| compound | symmetry | system | method | remark | result |
|---|---|---|---|---|---|
| ordered AlSb₀.₁₂₅As₀.₈₇₅ | F4̄3m | F_As, an ordered alloy, on the 24g site with 4 Al neighbours at a mean 2.47 Å, with the pure elements as reservoirs | r2SCAN with HSE06 band edges | not checked against measurements | E_form (EF at midgap) -1.57 eV; stable charge state q at midgap EF 0.00 e |
| gaseous RuCpCl(CO)2 | - | name: dicarbonylchloro(cyclopentadienyl)ruthenium | binary-encounter-Bethe (BEB) theory on G0W0 levels//ωB97X-D3(BJ) | not checked against measurements | total electron-impact ionization cross section at 10 eV 0.548 Å²; total electron-impact ionization cross section at 12 eV 2.04 Å²; total electron-impact ionization cross section at 15 eV 4.79 Å²; total electron-impact ionization cross section at 20 eV 10.2 Å²; total electron-impact ionization cross section at 30 eV 18.5 Å²; total electron-impact ionization cross section at 50 eV 25.4 Å² |
| aluminum antimonide (AlSb) | F4̄3m | substitutional S on the Sb site at the Al-core 30° Shockley partial, Burgers vector 1/6⟨112⟩, line along ⟨110⟩, glide plane (111), core structure: glide set, with its core atoms paired along the line, one defect per 17.5 Å of line | HSE06 on r2SCAN geometries | not checked against measurements | thermodynamically stable defect charge state at the core, midgap Fermi level 1 e; equilibrium charge state q in the bulk for EF = E_VBM + Eg/2 1 e; charge transition level ε(+1/-1) in the bulk, relative to the VBM 1.42 eV |
| fluorinated monoclinic HfO2(001), with 7.6 bridging F per nm² | - | F atom (bonded to Cl, and to Hf of the surface) of intact adsorbed ClF3, coverage 0.95 per nm² | r2SCAN ΔSCF on r2SCAN+rVV10 geometries | not checked against measurements; one of several forms of this termination; the surface is metastable, as it has a lower form; at best metastable, as a reacted form is lower; less sure, as electrons probably drifted into a level that the hole pulls down | F 1s CLS (ref. F bonded to Cl in ClF₃ gas, heavy-neighbour distance 1.71 Å) -0.75 eV; final-state (screening) part of the F 1s shift (relative to F bonded to Cl in gaseous ClF3, 1.71 Å from its heavy neighbour) -1.68 eV |
| the reaction AlH(CH3)2* → AlH(CH3)* + CH3* on Al-terminated RuAl(100) precovered with 6.5 CH3 per nm² | - | 1.07 nm² cell | rev-vdW-DF2 | this method missed its lab check on clean surfaces' barriers; the layer rearranges into a higher form than its reference, and a lower one may exist | activation energy from the adsorbed reactant 1.06 eV; transition-state energy relative to the separately adsorbed products 0.50 eV; apparent activation barrier, referenced to the gas-phase reactant -0.16 eV; ETS(covered) − ETS(clean), both relative to the gas phase 1.16 eV |
| c-boron nitride | - | Hᵢ, charge 0, C3v symmetry, atom: the defect's H, with 1 N and 1 B as neighbours | r²SCAN | - | largest principal self-force constant with all other atoms frozen 26.9 eV/Å²; self-force constant along the middle principal axis with the rest of the lattice frozen 3.92 eV/Å²; lowest eigenvalue of the single-atom Hessian (all other atoms frozen) 3.91 eV/Å²; H − D isotopic difference in harmonic zero-point vibrational energy (ZPVE) 85 meV |
| initially bare α-Al2O3(0001), then modified (O replaced by 2 Cl: 5.1 per nm²) | - | recoil ejection of AlCl2 from the surface, kick along the outward normal to the group AlCl2 as a whole, which has 2 Al-Cl bonds to the surface and whose Al lies 1.59 Å below the highest atom, 1.37 nm² cell at 0 K | RPBE on r2SCAN geometries | not checked against measurements | energy to remove a neutral AlCl₂ fragment to infinity without any relaxation 4.51 eV |
| gas-phase addition Mo((CH3)3CN)2Cl2 + H2 → MoH((CH3)3CNH)((CH3)3CN)Cl2 | - | - | PW6B95-D3(BJ)//ωB97X-D3(BJ) | not checked against measurements | 298 K activation enthalpy for the singlet channel measured from the separated-reactant asymptote 147.0 kJ/mol |
| Al_W in W(100) (site depth 4.6 Å) | - | - | rev-vdW-DF2 | - | height of Al relative to the top atomic plane of the clean surface -4.65 Å; off-centre displacement of the aluminum atom 0.01 Å; nearest-neighbor Al–W distance 2.75 Å; Bader charge on Al 1.37 e; greatest distance moved by a host atom 0.06 Å |
| bilayer of GaSe-type Ga2SSe (Se-Ga-Ga-S from the bottom) on PtSe2 in AbC AbbA stacking | - | sites lettered from the bottom, anions in capitals, strained to a common lattice | optB86b-vdW | not checked against measurements; sensitive to the choice of valence shells | interlayer distance between facing atomic planes 3.050 Å |
| reaction Ru(cyclo[CCHCHCHCHCH])(chd)* → Ru(chd)* + cyclo[CCHCHCHCHCH]* on Ru(0001) precovered with 7.5 CO per nm² | - | 1.59 nm² cell, chd: 1,3-cyclohexadiene | r2SCAN+rVV10//rev-vdW-DF2 | the same calculation in rev-vdW-DF2 missed its lab check on clean surfaces' barriers; an adsorbate's ring lies on the surface, and has nearly left its metal | activation energy from the adsorbed reactant 0.55 eV |
| germanium (100) surface in the 2×1 reconstruction with one bromine atom at each end of every dimer | - | etch step (*Ge)2(*GeBr)GeBr + NH3(g) → (*Ge)2(*GeBr)Ge(NH2) + HBr(g) (NH3 replacing Br), 1.28 nm² cell | r2SCAN+rVV10 | - | newly formed Ge–N bond distance in the product state 1.83 Å |